First-principles data

wurtzite GaN (P63mc), Mn on Ga's site next to O on N's site, charge 0, spin 5/2, about Cs symmetry, nucleus: Mn with 3 N at 2.05 Å and 1 O at 2.16 Å, part of the defect and with the most spin by HSE06 (remark: not checked against measurements) → quadrupole coupling eQVzz/h of ⁵⁵Mn 55.2 MHz, field-gradient asymmetry η 0.05
monoclinic zirconium(IV) oxide (P21/c), Mn dopant on a Zr site (MnZr), charge -1, spin 2, about C1 symmetry, nucleus: Mn with 6 O at 1.89 to 2.28 Å, part of the defect and with the most spin by HSE06 (remark: not checked against measurements) → quadrupole coupling eQVzz/h of ⁵⁵Mn -46.8 MHz, field-gradient asymmetry η 0.21
ordered Hf0.5Zr0.5O2 (Pc), Mn dopant on a Hf site (MnHf), polar orthorhombic phase, Hf and Zr in alternate (001) planes, charge -2, spin 5/2, about C1 symmetry, nucleus: Mn with 6 O at 2.09 to 2.34 Å, part of the defect and with the most spin by HSE06 (remark: not checked against measurements; the sign means little, as η is near 1) → quadrupole coupling eQVzz/h of ⁵⁵Mn -24.3 MHz, field-gradient asymmetry η 0.95
cubic boron nitride, Mn dopant on a B site (MnB), charge +1, spin 1/2, about D2d symmetry, nucleus: Mn with 4 N at 1.75 Å, part of the defect and with the most spin by DD-PBE0 on HSE06 geometries (remark: not checked against measurements) → quadrupole coupling eQVzz/h of ⁵⁵Mn 97.7 MHz
3C-carborundum, Mn dopant on a Si site (MnSi), 3C polytype, charge -2, spin 5/2, about Td symmetry, nucleus: Mn with 4 C at 2.06 Å, part of the defect and with the most spin by r2SCAN on HSE06 geometries (remark: not checked against measurements) → quadrupole coupling eQVzz/h of ⁵⁵Mn 0.00 MHz
orthorhombic Si2N2O (disilicon dinitride oxide) (Cmc21), Mn dopant on a Si site (MnSi), charge +1, spin 1, about C1 symmetry, nucleus: Mn with 1 O at 1.68 Å and 3 N at 1.75 to 1.76 Å, part of the defect and with the most spin by r2SCAN on HSE06 geometries (remark: not checked against measurements) → quadrupole coupling eQVzz/h of ⁵⁵Mn 17.4 MHz
zinc-blende gallium monoarsenide, Mn dopant on a Ga site (MnGa), charge -1, spin 5/2, about Td symmetry, nucleus: Mn with 4 As at 2.51 Å, part of the defect and with the most spin by PBEsol on HSE06 geometries (remark: not checked against measurements) → quadrupole coupling eQVzz/h of ⁵⁵Mn 0.00 MHz
tetragonal strontium titanium trioxide (I4/mcm), Mn dopant on a Ti site (MnTi), charge -2, spin 5/2, about Ci symmetry, nucleus: Mn with 6 O at 2.08 to 2.09 Å, part of the defect and with the most spin by DD-PBE0 on HSE06 geometries (remark: not checked against measurements; some of the distortion may be the host's own) → quadrupole coupling eQVzz/h of ⁵⁵Mn -4.63 MHz